Computed values

formula  symmetry  system  functional  remark  result  expt.
rhombohedral Bi₂SnSe₄  R3̄m  neutral bismuth vacancy, Bi-rich conditions  r2SCAN+rVV10  -  defect formation energy 2.42 eV  -
hexagonal Mg₂BiN  P6₃/mmc  -  DFT-r2SCAN  -  energy of formation -0.62 eV per atom  -
orthorhombic Sr₃Zn₄Ge₄  Immm  (015) face  DFT-r2SCAN  -  surface energy 0.85 J/m²  -
triclinic Sn₈Ge₁₅ReO₄₈  P1  -  DFT-r2SCAN  the magnetic order is undecided  net moment 0.02 μB per atom  -
cubic Ti₃InN  Pm3̄m  (100) face  DFT-r2SCAN  -  adsorption energy of F by r2SCAN -2.223 eV  -
Y3GeS2  P-3m1  -  r2SCAN+rVV10  -  energy of formation -1.91 eV per atom  -
tetragonal SrAl₂Te₄  I422  -  r2SCAN+rVV10  -  shear modulus 18 GPa; Young's modulus 45 GPa  -
monoclinic Ca₂VWO₆  P2₁/c  -  DFT-r2SCAN  -  largest atomic moment 1.80 μB; magnetisation 0.00 T; lead of parallel spins over the best other order -87 meV per magnetic atom  -
zinc-blende GaSb  F-43m  -  r2SCAN+rVV10  -  mean linear thermal expansion at 300 K in the full quasi-harmonic approximation by r2SCAN 6.6 10⁻⁶/K; share of the positive part of the expansion at 300 K that modes with a negative Grüneisen parameter cancel, by r2SCAN 16 %  linear thermal expansion coefficient = 6.9 10⁻⁶/K (zincblende, 300 K)
monoclinic Nb₁₅PtC₈  Cm  -  DFT-r2SCAN  -  net moment 0.00 μB per atom  -
monoclinic MnZr₈Ge₇O₃₂  C2  -  DFT-HSE06  -  volume 10.4 Å³ per atom  -
tetragonal CuIn₈As₇S₃₂  I4̄  -  DFT-HSE06  -  computed band gap 1.00 eV  -